First-principles data

[B2GP-PLYP-D3(BJ)//ωB97X-D3(BJ)] dissociative electron ionisation of an isolated FeI(CO)2 molecule giving neutral Fe(CO)2, I⁺ and 2 outgoing electrons (remark: not checked against measurements; the double hybrid and the other functionals disagree; includes a large, rough spin-orbit shift; spin-contaminated): thermochemical threshold at 0 K = 12.71 eV